At the DFT (PBEsol) level, the rubidium lithium iridium bromide Rb2LiIrBr6 (P-3m1, trigonal) ((11-20) biaxial strain, ε∥ = +2.4%, ε⊥ = 0) shows a static dielectric constant of 8.7. At the DFT (PBEsol) level, NbVO5 (Pmn21) (+1.6% biaxial strain in the (001) plane) shows an energy relative to the unstrained structure of 3.406 meV per atom and a mean biaxial stress (tension positive) of 2.533 GPa.